Simulation summary

## SrO-terminated tetragonal SrTiO₃(001), initially clean, with 2.5 HF nm⁻² adsorbed, cell area 1.21 nm²
r²SCAN+rVV10 results
remark: from a provisional projection
mean ICOHP of the intact back bonds to Sr, Ti before the modification (surface O bonded to 1 H of the added atoms): -2.01 eV
mean ICOHP of the intact back bonds to Sr, Ti after the modification (surface O bonded to 1 H of the added atoms): -1.24 eV

## N on O's site near the interface of monoclinic HfO2(001) on amorphous SiO2, at a depth of 0.5 Å inside the monoclinic HfO₂, measured from interface 2, bonded to 2 Hf and 1 Si
TASK results
remark: one site in one model; the same calculation in HSE06 missed its lab check
transition level above valence band of monoclinic HfO2 (0/-1): 1.52 eV

## amorphous In₂O₃ (a-In₂O₃), O atom (neighbours In at 2.13 Å (which has 6 O), In at 2.19 Å (6 O), In at 2.25 Å (6 O), In at 2.28 Å (6 O)), defect-free, melt-quenched sample 7
r²SCAN ΔSCF results
remark: not checked against measurements; a learned potential made the glass
core-level O 1s binding-energy shift (relative to its element's mean in the defect-free film): -0.31 eV

## interstitial H in amorphous In-Hf oxide (In:Hf = 5:1), 155-atom sample no. 4, Fermi level at the conduction band minimum, against ½H2
r²SCAN results
remark: a learned potential made the glass; not checked against measurements
formation energy at the most stable site (charge +1): -1.22 eV
formation energy at the most stable site (charge -1, counting only the hydride at -1): 0.92 eV

## 4H-SiC, B-Ge pair (B_C–Ge_Si), lowest-energy configuration for each charge state
HSE06 results
remark: not checked against measurements
relaxation volume (charge 0): 7.5 Å³
slope of the formation energy with tensile biaxial strain in the (001) plane (charge 0): -155 meV/%
slope of the formation energy with tensile strain under uniaxial stress along [100] (charge 0, minimum over orientations): -106 meV/%
slope of the formation energy with tensile strain under uniaxial stress along [100] (charge 0, maximum over orientations): -6 meV/%

## N1 Ti2 [P4₂/mnm, no. 136], I interstitial, 1 bar I2 atmosphere, in the absence of compound formation
r²SCAN results
remark: not checked against measurements; the lowest interstitial has a host atom off its site, which may take a high barrier to reach; in the undisturbed crystal it would dissolve less, bind to vacancies more strongly and perhaps move faster; the small cell strains the interstitial, raising its energy
log10 of the solubility in I atoms per host atom (100 °C): -97.7
log10 of the solubility in I atoms per host atom (400 °C): -56.3
log10 of the solubility in I atoms per host atom (800 °C): -37.0

## the reaction (CH3)3CNH2* → CH3C(CH2)(CH3)NH2* + H* on Mo(110) precovered with 8.0 Cl per nm², 1.12 nm² cell
r²SCAN+rVV10//rev-vdW-DF2 results
remark: the same calculation in rev-vdW-DF2 missed its lab check on clean surfaces' barriers; the layer rearranges into a higher form than its reference, and a lower one may exist; the barrier may be too high, as the path starts above the reactants' lowest state
activation barrier from the adsorbed reactant: 1.29 eV

## WOF3 adsorbed on Si-terminated tetragonal WSi2(112) precovered with 12.9 O per nm², 1.24 nm² cell
optB88-vdW//rev-vdW-DF2 results
remark: the same calculation in rev-vdW-DF2 missed its lab check on clean surfaces; the surface itself rearranges; the layer rearranges into a higher form than its reference, and a lower one may exist; may include a further rebuilding of the surface
adsorption energy (negative if bound): -1.78 eV

## diamond cubic Si [Fd-3m], Te on Si's site next to Te on Si's site, in its lowest form at each charge
DD-r²SCAN results
transition level above valence band (+2/+1): 0.72 eV
pressure coefficient of the transition level's height above the valence band (+2/+1): -10 meV/GPa
pressure coefficient of the transition level's depth below the conduction band (+2/+1): -7 meV/GPa

## first intermediate in the aqueous cleavage of the Si-Si bond of SiH2(NH2)-SiH3 (a cluster model of silicon-rich nitride) by water, 3 further explicit waters, in pure water, associative path; at this point: adduct
B3LYP-D4/C-PCM results
Si-Si distance (bond to the leaving group): 2.348 Å
Si-O distance (new bond): 1.768 Å
angle between the new bond and the bond to the leaving group: 97 degrees

## amorphous La2Hf2O7, reaction Hf-O + H2 → Hf-H + H-O of one molecule with one Hf-O bond, at one 2.15 Å bond picked for a low transition state and for a low product, with the attacked Hf bonded to 6 O, and the leaving O to 2 Hf and 2 La at angles of 90°, 123° and 126° to the bond, at the transition state
r²SCAN+rVV10 results
remark: a learned potential made the glass; other bonds change too
imaginary wavenumber with the rest of the glass held still: 383 cm-1
distance from the attacked Hf to the leaving O: 3.77 Å
distance from the attacked Hf to the molecule's attacking H: 2.41 Å
distance from the molecule's attacking H to the transferred H: 0.87 Å
distance from the leaving O to the transferred H: 1.47 Å

## W on Ga's site near the interface of amorphous Al2O3 on amorphous InGaZnO4, 0.6 Å into the amorphous InGaZnO4 from interface 2, at a site bonded to 5 O
r²SCAN results
remark: one site in one model; not converged with the cell's size; an unsure charge correction
effective correlation energy U (charge +2): 0.15 eV

## hydrogen interstitial (H_i) in amorphous In-W oxide with In:W = 5:1, number of atoms: 165, sample index: 6, Fermi level: CBM, reference: ½H₂
r²SCAN results
remark: a learned potential made the glass; the activation energy is too high, to judge by measurements on In-Ga-Zn oxides
lowest formation energy plus long-range migration barrier (charge +1): 0.34 eV

## non-crystalline MgSiO₃, reaction Mg-O + HCl → Mg-Cl + H-O of one molecule with one Mg-O bond, at one 1.88 Å Mg–O bond chosen for a low-energy product, with the attacked Mg bonded to 4 O and the leaving O bonded to 1 Si and 2 Mg at 118° and 119° to the bond
r²SCAN+rVV10 results
remark: this method missed its lab check on reaction energies; a learned potential made the glass; other bonds change too; the search is unsure in glasses with a metal; the molecule splits at another bond first; the attacked bond doesn't fully break
reaction energy (from the free gas and the empty glass, negative if favourable): -1.76 eV

## amorphous InGaZnO₄ surface model (OH coverage = 6.9 nm⁻²), band of the O-H stretch of hydrogen-bonded OH bonded to Ga and In (one mode per cell) at the reacting site before the step O-H* + O-SiH2(NHtBu)* → (O)2SiH2* + tBuNH2 (earlier: SiH2(NHtBu)2 binds at O-H and loses NHtBu as tBuNH2), simulation cell of 1.2 nm²
rev-vdW-DF2 results
remark: one small patch, and a learned potential made the glass
mean length of the stretching bonds: 1.007 Å

## an N dangling bond (backed by two Ga and one Al) with added F near the interface of Si3N4 on the polar faces of Al0.25Ga0.75N, 1.0 Å into the Al0.25Ga0.75N from interface 2, the N face, (000-1), of Al0.25Ga0.75N against Si3N4
HSE06 results
remark: one site in one model; a lower structure may be missing; the passivant doesn't stay bonded at the defect; the defect moves or rebonds away from this site; its depth differs with its charge; this method missed its lab check
transition level above valence band of Al0.25Ga0.75N (-1/-2): 1.73 eV

## Mo(110)/amorphous Al₂O₃/Mo(110) with an excess of 6.2 O atoms nm⁻², added Ti atom (bonded to 4 O at 1.87 to 2.00 Å and 2 Mo at 3.02 to 3.37 Å; 2.3 Å into the amorphous Al2O3 from the electrode's outer plane) at Ti on Al's site (2.3 Å into the amorphous Al2O3 from the electrode's outer plane) in a stack
LAK ΔSCF on r²SCAN geometries results
remark: atoms' shifts narrowly missed their lab check; one small model of the interface; the stack has a lower, rebuilt form; includes a wider rearrangement of the stack; atoms move off their sites; a final state screened by an electron from the metal, up to 1 eV under the poorly screened one; the oxide's binding energies are probably too high
core-level Ti 2p3/2 binding energy (from the Fermi level, calibrated to one measured line): 455.69 eV

## tetragonal (P42/nmc) phase of HfO₂ with cation-site Sc on 6.25% of cation sites and anion-site H on 3.12% of anion sites, zero external stress, random alloy modelled by one Hf₃₀Sc₂O₆₂H₂ SQS
r²SCAN+rVV10 results
remark: the cell is held, and may deform if free
effective polar phonon frequency: 175 cm-1

## diffusion of the pair of substitutional Cl and a vacancy on Ni sites along the coincidence interface of NiAl(110) with O-terminated α-quartz SiO2(0001), commensurate 15:8 interface supercell, rotated 30°, SiO₂ strained 2.9%/0.8%
PBEsol results
remark: the same calculation in r2SCAN missed its lab check; an idealized interface
segregation energy from the same defect in bulk NiAl (negative if bound): -5.26 eV

## CoCp2 adsorbed on bare Pd(111), adsorbed as the whole molecule, 0.95 per square nanometre
vdW-DF2 results
remark: the same calculation in r2SCAN+rVV10 missed its lab check; partly dissociated, with a bond stretched by over 18%
adsorption energy (negative if bound): -0.88 eV

## Ti substituted for one Mo atom 0.1 Å beneath the Mo/Si-terminated tetragonal MoSi₂(110) surface
rev-vdW-DF2 results
remark: this method missed its lab check on pure metals
substitution energy (Ti taken from solid Ti, Mo returned to solid Mo): -0.48 eV
segregation energy (from the like site 4.6 Å deep, negative if this site is favored): -0.74 eV

## Ni(111)-adsorbed SiHN(CH₂CH(CH₃)(O))(CH₃)₂
rev-vdW-DF2 results
remark: this method missed its lab check
formation energy (against CH4(g), H2O(g), NH3(g), SiH4(g) and H2(g)): 2.30 eV

## monoclinic HfO₂ [P2₁/c, no. 14], C-Ta pair (C_O–Ta_Hf), charge 0, spin 1/2, on the O site with 4 Hf at a mean 2.20 Å, about C1 symmetry, nucleus: Ta with 6 O at 1.96 to 2.26 Å and 1 C at 2.03 Å, part of the defect, 2.03 Å from the atom with the most spin
HSE06 results
remark: transition-metal guests' couplings missed their lab check; this charge is never the stable one; the PAW potential made test molecules' isotropic parts too large; the isotropic part lacks core polarization; in a test radical the isotropic part was over 25% off the all-electron value
isotropic ¹⁸¹Ta hyperfine coupling a: -66.2 MHz

## HO₂⁻-mediated cleavage of the Si-N bond of the silicon nitride cluster model Si(OH)F₂-NHSiH₃ in water, the O-O bond of HO₂⁻ staying intact, 3 additional explicit H₂O, etchant at 1 mol L⁻¹, associative reaction path
ωB97M-V/SMD//B3LYP-D4 results
remark: this method missed its lab check; in ωB97M-V/SMD it lies below a neighboring minimum, so is no barrier from that side
Gibbs energy of the second transition state relative to the separated reactants (H transfer, 25 °C): -1.3 kJ/mol
Gibbs energy of the fourth transition state relative to the separated reactants (Si-N breaks, 25 °C): 0.9 kJ/mol

## N(CH₃)₂ on Si-terminated NbSi₂(10-12) with 5.9 N atoms per nm² preadsorbed, A = 1.53 nm²
r²SCAN+rVV10//rev-vdW-DF2 results
remark: the same calculation in rev-vdW-DF2 missed its lab check on clean surfaces; the surface itself rearranges; the layer has a lower arrangement that the search missed
formation energy (against CH4(g), NH3(g) and H2(g)): 0.64 eV
change in adsorption energy from the clean surface (positive if weaker): -0.05 eV

## monoclinic ZrO₂ [P2₁/c, no. 14], C-Nb pair (C_O–Nb_Zr), charge 0, spin 1/2, on the O site with 4 Zr at a mean 2.21 Å, about C1 symmetry, nucleus: Nb with 6 O at 1.94 to 2.33 Å and 1 C at 2.01 Å, part of the defect, 2.01 Å from the atom with the most spin
r²SCAN on HSE06 geometries results
remark: not checked against measurements; this charge is never the stable one
quadrupole coupling eQVzz/h of ⁹³Nb: 92.5 MHz

## β-Ga₂O₃, K at the Ga position, -1 charge state, spin-1/2, at the Ga site with 6 O neighbors at an average distance of 2.00 Å, near-C1 symmetry
DD-PBE0 on HSE06 geometries results
remark: this charge is never the stable one
net spin on all the Ga atoms: -0.01 electrons
net spin on all the K atoms: 0.03 electrons
net spin on all the O atoms: 0.99 electrons

## amorphous In-Zn mixed oxide with a molar In-to-Zn ratio of 1:3, 11 non-hydroxyl O atoms (those within 4 Å of the defect) at interstitial H (charge -1; as a hydroxyl; nearest metals Zn at 2.4 Å, Zn at 2.9 Å, In at 2.9 Å, Zn at 2.9 Å and In at 3.0 Å)
r²SCAN results
remark: not checked against measurements; a learned potential made the glass; it may ionize in a larger cell; metals trap two of the electrons, and in HSE06 such forms are almost never as stable as charge +1; includes a lasting rearrangement of the glass; without the cell's charged background, about 0.2 eV higher per unit of positive charge
mean initial-state O 1s binding-energy shift (relative to the same atoms without the defect): -0.02 eV

## Nb [Im-3m], free-standing 3.99 nm thick (110) film, 17 atomic layers
RPBE on rescaled r²SCAN geometries results
remark: this method missed its lab check on elements' work functions
work function: 4.36 eV

## diffusion of the interstitial F along the coincidence interface of tetragonal MoSi2(110) with β-Si3N4(0001), commensurate 3:1 interface supercell, rotated 29.9°, Si₃N₄ strained 3.1%/2.8%
r²SCAN results
remark: this method missed its lab check; an idealized interface; some host atoms leave their sites in the lowest form
segregation energy from the same defect in bulk MoSi2 (negative if bound): -5.03 eV

## Ga1 N1, B-Fe pair (B_Ga–Fe_Ga), charge 0, spin 5/2, about C1 symmetry, nucleus: Ga with 4 N at 1.95 to 1.96 Å, 3.24 Å from the atom with the most spin
r²SCAN on HSE06 geometries results
quadrupole coupling eQVzz/h of ⁶⁹Ga: -2.29 MHz
net spin on the atom (in its Voronoi cell): 0.010 electrons

## tetragonal (P42/nmc) phase of Hf₀.₅Zr₀.₅O₂ with cation-site La on 6.25% of cation sites and anion-site H on 3.12% of anion sites, zero external stress, random alloy modelled by one Hf₁₅Zr₁₅La₂O₆₂H₂ SQS
r²SCAN results
remark: not checked against measurements; the tetragonal cell is distorted, and is tetragonal only on average
mean optical permittivity: 4.89